First-principles data

Ta₃Mo(100) surface [No. 51], t_film = 11.5 Å | PET-OMat-S (machine-learned potential) | surface energy γ: 2.40 J m-2
delafossite ScAgO₂(11-20) surface [No. 166], t_film = 8.0 Å | HSE06 | calculated minimum direct energy gap: 3.670 eV
Zr4N [Pm-3m] | PBEsol | DOS within ~0.4 eV of EF: 0.842 states/eV per atom
CePd₂Al₃ [No. 191], Si-for-Al substitution (Si_Al), x_Si = 16.7% | r2SCAN | DOS within ~0.4 eV of EF: 0.856 states/eV per atom | spin polarisation near the Fermi level: 53.53 % | total magnetization of the cell: 1.556 μB | maximum atom-resolved spin moment: 0.723 μB
SrAu₂P(100) surface [No. 119], t_film = 6.5 Å | HSE06 | DOS within ~0.2 eV of EF: 0.309 states/eV per atom
chalcopyrite ZGP [No. 122], Se-for-P substitution (Se_P), 1/16 substitution | HSE06 | calculated largest gap near EF: 1.296 eV | calculated ε(lowest unoccupied) − ε(highest occupied): 0.000 eV; vs expt.: undoped ZnGeP2 (I-42d): band gap = 2.2 eV
Ca₂Pd₄SnSi₃ [No. 115] | r2SCAN | lattice parameter along the a axis: 4.229 Å | unit-cell edge length c: 10.38 Å
InSnBr₃ [No. 148] | HSE12s | calculated minimum direct energy gap: 2.514 eV
Cu₈In(100) surface [No. 139], t_film = 7.8 Å | PBEsol (remark: doubtful) | DOS within ~0.2 eV of EF: 0.274 states/eV per atom
NbRhPtPd [No. 119], neutral missing Rh atom (V_Rh), simulation box of 32 atoms | r2SCAN | DOS within ~0.4 eV of EF: 0.631 states/eV per atom
ordered AlP₀.₄Sb₀.₆ [No. 160] | LDA (remark: doubtful: the gap is so narrow that the bands may be inverted) | electron effective mass: 0.14 mₑ
Li7AuN2 [Cmmm], neutral Li vacancy (12-fold site), 40-atom cell | PBEsol | total magnetization of the cell: 1 μB | maximum atom-resolved spin moment: 0.366 μB
Au₃Al₂ [No. 62], Cu-for-Au substitution (Cu_Au) (next to 6 Al and 4 Au), 1/24 substitution | r²SCAN+SOC (remark: doubtful: it includes the strain energy of another functional's geometry) | substitution energy: 0.67 eV
ordered Sr₀.₂₅Ca₀.₇₅Zn₂ [No. 156], neutral missing Zn atom (V_Zn) (site 2 of 4), simulation box of 36 atoms | r2SCAN | average outward relaxation of the first-neighbor shell around the defect: 0.049 Å | maximum host-atom displacement: 0.146 Å
ditungsten nitride [No. 194], neutral missing W atom (V_W), simulation box of 24 atoms | HSE06 | DOS within ~0.4 eV of EF: 0.401 states/eV per atom
Sc₄TiAl₃ [No. 123] | PBEsol | lattice parameter along the a axis: 4.749 Å | unit-cell edge length c: 6.820 Å